Sn<sub>3</sub>S<sub>5</sub>Te in P3m1 was studied in rev-vdW-DF2 (remark: doubtful: it includes the strain energy of another functional's geometry), where its formation energy from the elements equals -0.42 eV/atom.

Within RPA@r2SCAN, CsCdP in P-6m2 is found to have a formation energy from the elements of -0.43 eV/atom.

Within DFT-HSE06, ordered Mo<sub>0.5</sub>W<sub>0.5</sub>Si<sub>2</sub> in Cmmm (remark: without LO-TO splitting) is found to have a highest optical phonon frequency at Γ of 453 cm-1.

Within DFT-r2SCAN, Al<sub>4</sub>B<sub>2</sub>As<sub>3</sub>Sb<sub>3</sub> in P3m1 is found to have a cell volume per atom of 23.1 Å³ per atom.

Li<sub>3</sub>Ag<sub>2</sub>HgAt<sub>6</sub> in P31m was studied in PET-MAD-S 1.6 (machine-learned potential), where its bulk modulus equals 18 GPa.

BeZn2S3 in Imm2 (at 9 GPa) was studied in DFT-PBEsol, where its cell volume per atom equals 15.9 Å³ per atom.

V<sub>5</sub>Ru in Cmmm ((100) plane strained biaxially by -1.5%) was studied in DFT-HSE06, where its cell volume per atom equals 12.8 Å³ per atom.

Ta<sub>2</sub>O<sub>5</sub> in Pmmn ((001) plane strained biaxially by +4.5%) was studied in DFT-PBEsol, where its average high-frequency dielectric constant equals 5.500 and its n<sub>avg</sub> (long-wavelength limit, mean over directions) equals 2.345. When unstrained Ta2O5 (phase not stated) is measured, the electronic permittivity is 4.84 (from refractive index squared) and the refractive index is 2.24 (single crystal, at 514.5 nm).

Within SOGGA, BiAuF<sub>6</sub> in Fm-3m (remark: doubtful: a missing or small moment may come from starting with too little spin, or none) is found to have an electronic density of states near the Fermi level (within about 0.2 eV) of 0.440 states/eV per atom.

Within DFT-PBEsol, BaAl<sub>2</sub>TiO<sub>6</sub> in R-3 is found to have a low-frequency dielectric constant of 18.6.

ZrNb in Fd-3m was studied in DFT-PBEsol, where its cell volume per atom equals 19.4 Å³ per atom.

K<sub>2</sub>CaZn<sub>2</sub>Te<sub>4</sub> in C2/m was studied in mTASK, where its theoretical band gap equals 2.50 eV.

Within DFT-PBEsol, Co<sub>2</sub>Ir in P-6m2 (remark: not the ground state) is found to have a mass density of 14.44 g/cm3, a mean nearest-neighbour distance of 2.493 Å, a cell length a of 2.607 Å, a c lattice constant of 12.12 Å and an avg. NN distance at the Co site (12 neighbors) of 2.552 Å.

NaSbTe2 in P4mm was studied in DFT-HSE06, where its cell volume per atom equals 32.2 Å³ per atom.

Y<sub>4</sub>VP<sub>2</sub>Se in P2/m was studied in MACE-MPA-0 (machine-learned potential), where its cell volume per atom equals 24.2 Å³ per atom.

WPt2Se4Te2 in C2/m was studied in DFT-PBEsol, where its electronic density of states near the Fermi level (within about 0.2 eV) equals 0.811 states/eV per atom.